Simulation summary

We ran rev-vdW-DF2 on monolayer PtSe$_{2}$ on monolayer GaSe (parallel, AbbA BcA stacking) (sites lettered from the bottom, anions in capitals, strained to a common lattice) (remark: not checked against measurements) and found that its valence band maximum relative to the vacuum above is -5.662 eV and its conduction band minimum relative to the vacuum above is -4.567 eV.
When the reaction HCOOH* + F* → HCOO* + HF* on Ru(0001) is calculated with harmonic transition-state theory on RPBE//rev-vdW-DF2, the log10 of the backward rate constant in s⁻¹ (300 °C, per site at unit coverages) is 9.7.
When a C atom (in C2H6GaO; bonded to 2 H, C and Ga) of the adsorbed product of the step O-GaEt2* + H2O → O-GaEt(OH)* + C2H6 (earlier: GaEt3 binds at O-H and loses Et as C2H6) on OH-terminated α-cristobalite SiO$_{2}$(101) bearing 4.9 single Si–OH groups per square nanometer (coverage 0.61 per nm²) is calculated with r2SCAN on r2SCAN+rVV10 geometries (remark: the product may have lower forms), the Bader charge of C (ground state) is -0.34 e, the Bader charge of C (with the core hole, counting its charge) is -1.18 e and the adsorbate's gain of Bader electrons with the core hole (which overstates the charge transfer) is 0.14.
When the reaction N-H* + HfCl4 → N-HfCl3* + HCl at a full inhibitor layer of hexafluoroacetylacetone (enol) (bound by Hhfac + NH2* → C5HO2F6* + NH3; 1.7 per nm²) on NH$_{2}$/NH-terminated amorphous Si$_{3}$N$_{4}$ (4.3 NH$_{2}$/nm², 4.3 NH/nm²) (1.16 nm² cell) is calculated with optB88-vdW//r2SCAN+rVV10 (remark: not checked against measurements; its edge-sharing tetrahedra may be unusually reactive; one patch of a glass that a learned potential made; the slab has a lower form), the transition-state energy (relative to the separated reactants) is 0.83 eV, the activation barrier (from the adsorbed state) is 1.66 eV, the shift of the transition-state energy by the inhibitor (inhibited less uninhibited surface, each at its best site) is 2.05 eV, the reaction energy (from the separated reactants to the adsorbed products) is 0.54 eV and the reaction energy (from the separated reactants to the separated products) is 0.19 eV.
We ran PBE0-D3(BJ)//ωB97X-D3(BJ) on the gas-phase dissociative electron attachment e⁻ + SiCpF2 → SiF2 + Cp⁻ (remark: not checked against measurements) and found that its thermochemical threshold energy at 0 K is -0.56 eV.
We ran HSE06 on O-vacancy defect in an a-In-Ga-O film composition of In:Ga = 3:1 (atomic) (180-atom sample no. 3) (remark: a learned potential made the glass; not checked against measurements; the RPA puts such levels lower in energy) and found that its transition level below conduction band (+2/0, between each charge's most stable site) is -0.41 eV.
When SiMe3Cl adsorbed on a free monolayer of MoS2, with one top S in 16 missing (coverage 0.72 per nm², intact) is calculated with RPBE-D3//r2SCAN+rVV10 (remark: not checked against measurements), the adsorption energy (negative if bound) is -0.49 eV.
We ran LAK + Boltzmann transport with a constant relaxation time on beta-Ni$_{3}$Sb [Fm$\bar{3}$m, No. 225] (r2SCAN structure) (remark: the same calculation in r2SCAN missed its lab check on Hall coefficients for a constant mean free path; the lattice has imaginary phonons at 295 K in one or more functionals) and found that its ordinary weak-field Hall coefficient at 295 K (negative if electron-like) is 0.248 ×10⁻¹⁰ m³/C.
When the aqueous oxidation of the Si-Si bond of SiF-Si at a corner of a ten-atom cage cut from silicon and capped with H, as on a (111) face (a cluster model of silicon) by H2O2 (3 further explicit waters, etchant at 1 mol/L, multistep oxidation) is calculated with LC-ωPBE-D3(BJ)/SMD//B3LYP-D4 (remark: this method missed its lab check; in ωB97M-V/SMD it lies below a neighboring minimum, so is no barrier from that side), the Gibbs energy of the first transition state relative to the separated reactants (Si-O forms and H transfer, 25 °C) is 67.6 kJ/mol.
We ran r²SCAN on the point defect K$_\text{Al}$ in corundum (aluminum oxide) (charge -2, K relaxed off the site) and found that its on-site force constant of K (softest direction) is 7.4 eV/Å², its on-site force constant of K (intermediate direction) is 23.3 eV/Å² and its on-site force constant of K (stiffest direction) is 23.3 eV/Å².
We ran HSE06+rVV10 on r2SCAN+rVV10 geometries on lone nickel atom on a free-standing one-layer 1H-MoTe$_{2}$ membrane with one missing Te atom in the top face (where it lands from above, in a periodic sheet of 62 atoms) and found that its highest filled level relative to the vacuum (on the atom's side) is -5.28 eV and its lowest empty level relative to the vacuum (on the atom's side) is -4.00 eV.
We ran RPBE//rev-vdW-DF2 on dissociation of adsorbed MoO$_{2}$Cl into MoO$_{2}$* and Cl* on Si-terminated Mo$_{5}$Si$_{3}$(110) (remark: this method puts whole depositions too far uphill) and found that its reaction energy (each species adsorbed separately) is -0.30 eV.
We ran ωB97M-V//ωB97X-D3(BJ) on gaseous CuCp(NMe3) (name: (cyclopentadienyl)(trimethylamine)copper) and found that its C 2p share of the orbital emptied by vertical ionization is 69 %, its Cu 3d share of the orbital emptied by vertical ionization is 28 % and its root-mean-square radius of the orbital emptied by vertical ionization is 1.8 Å.
We ran HSE06 on an adatom of C on free-standing monolayer 1T-SnS2 (remark: the same atoms are lower as another defect; such values missed their lab check) and found that its transition level above valence band (0/-1) is 2.68 eV, its transition level below conduction band (0/-1) is -0.15 eV and its transition level relative to the vacuum level (0/-1) is -4.77 eV.
We ran PBE0-D3(BJ)//ωB97X-D3(BJ) on the gas-phase oxidative addition Pt(CH3)2(cod) + SiH4 → PtH(SiH3)(CH3)2(cod) (cod: 1,5-cyclooctadiene) (remark: the same calculation in ωB97M-V missed its lab check on transition metals' reaction enthalpies; a species has a lower, rearranged form) and found that its reaction enthalpy at 298 K is 8.2 kJ/mol.
When Ba-doped tetragonal (P42/nmc) Hf$_{0.5}$Zr$_{0.5}$O$_{2}$ with Ba on 6.25% of cation sites and compensating vacancies on 3.12% of O sites (clamped to the polar phase's (111) plane at +2% biaxial strain, in its own lowest orientation, one quasi-random Hf15Zr15Ba2O62 cell) is calculated with r2SCAN+rVV10 (remark: not checked against measurements; the tetragonal cell is distorted, and is tetragonal only on average), the mean optical permittivity is 4.80.